Calculated properties

(110) MgO/ZnO superlattice in the rock-salt structure, 2 and 2 cation planes in turn, stress-free, space group Pmmn
functional: r²SCAN+rVV10
remark: not checked against measurements
VBM O fraction: 0.72
VBM Zn fraction: 0.28
normalized projection of the CBM onto O atoms: 0.44
normalized projection of the CBM onto Zn atoms: 0.43
normalized projection of the CBM onto Mg atoms: 0.12

perovskite (SrTiO3)_8 containing 2 Sr-site Ca and 2 Ti-site Hf, single stress-free SQS cell, P1
functional: r²SCAN+rVV10
remark: not checked against measurements
VBM O fraction: 0.96
normalized projection of the CBM onto Ti atoms: 0.89
normalized projection of the CBM onto O atoms: 0.08

perovskite SrZrO3 with 1 Si for Zr in 8 formula units, stress-free, space group R-3
functional: r²SCAN+rVV10
remark: not checked against measurements
VBM O fraction: 0.97
normalized projection of the CBM onto Zr atoms: 0.81
normalized projection of the CBM onto Sr atoms: 0.11
normalized projection of the CBM onto O atoms: 0.08

anatase TiO2 co-doped with 1 In on Ti and 1 Cl on O sites per 16 formula units, lowest in energy of the configurations tested, no applied stress, space group Pm
functional: r²SCAN+rVV10
remark: not checked against measurements
VBM O fraction: 0.94
normalized projection of the CBM onto Ti atoms: 0.97

superlattice of alternating (111) layers of perovskite BaTiO3 and CaTiO3, 3 cation planes alternating with 1, P1 cell under zero external stress
functional: r²SCAN+rVV10
remark: not checked against measurements
VBM O fraction: 0.99
normalized projection of the CBM onto Ti atoms: 0.95

Mg-substituted rocksalt CaO (2 Mg_Ca per 16-f.u. cell), one quasi-random cell, stress-free, space group Fmmm
functional: r²SCAN+rVV10
remark: not checked against measurements
VBM O fraction: 0.98
normalized projection of the CBM onto Ca atoms: 0.97

K/Nb co-doped perovskite CaTiO3 (4 K_Ca + 4 Nb_Ti per 8 f.u.), single stress-free SQS cell, P1
functional: r²SCAN+rVV10
remark: not checked against measurements
VBM O fraction: 0.98
normalized projection of the CBM onto Nb atoms: 0.59
normalized projection of the CBM onto Ti atoms: 0.32
normalized projection of the CBM onto O atoms: 0.07

periodically repeated stack of (001)-oriented TiO2 and HfO2 layers on a common anatase lattice, 2/1 cation-plane stacking, zero stress, C2/c symmetry
functional: r²SCAN+rVV10
remark: not checked against measurements
VBM O fraction: 0.97
normalized projection of the CBM onto Ti atoms: 0.93
normalized projection of the CBM onto O atoms: 0.06

perovskite CaTiO3 with 2 Na for Ca and 2 Ta for Ti in 8 formula units, one quasi-random cell, stress-free, space group P1
functional: r²SCAN+rVV10
remark: not checked against measurements
VBM O fraction: 0.95
normalized projection of the CBM onto Ti atoms: 0.84
normalized projection of the CBM onto Ta atoms: 0.08
normalized projection of the CBM onto O atoms: 0.06

Ba-site-substituted BaTiO3 in the perovskite structure (1 Zn per 8 f.u.), SG P4mm, σij = 0
functional: r²SCAN+rVV10
remark: not checked against measurements
VBM O fraction: 0.99
normalized projection of the CBM onto Ti atoms: 0.97